According to transition-state theory on HSE06-D3(BJ)//r2SCAN+rVV10, the reaction [C8H11O2Si]* + Ru(tmm)(CO)3 → [C8H11O2Si]Ru(tmm)(CO)2* + CO (Ru(tmm)(CO)3 = tricarbonyl(trimethylenemethane)ruthenium) at a full inhibitor layer of trimethoxy(phenyl)silane (bound by SiPh(OMe)3 + H* → SiC8H11O2* + CH4O; 2.1 per nm²), less one molecule per cell, on amorphous SiO2 with 4.1 OH per 100 Å² of surface (in-plane cell area 1.45 nm², pressure of the gas 10 Pa) (remark: not checked against measurements; an unconfirmed saddle; one patch of a glass that a learned potential made; the reference layer relaxed to a lower form; the slab has a lower form; with estimated vibrations) has a base-10 logarithm of the unimolecular rate constant from the adsorbed state in s⁻¹ at 250 °C of -11.4.
According to transition-state theory on ωB97M-V//r2SCAN+rVV10, the reaction [C6H5S]* + HfCl4 → Cl* + [C6H5S]HfCl3 at a full inhibitor layer of benzenethiol (bound by PhSH + NH2* → C6H5S* + NH3; 3.4 per nm²), less one molecule per cell, on a-Si3N4 with 4.3 NH2/nm² and 4.3 NH/nm² (in-plane cell area 1.16 nm², pressure of the gas 10 Pa) (remark: not checked against measurements; an unconfirmed saddle; its edge-sharing tetrahedra may be unusually reactive; one patch of a glass that a learned potential made; the slab has a lower form; with estimated vibrations) has a base-10 logarithm of the unimolecular rate constant from the adsorbed state in s⁻¹ at 250 °C of -5.3.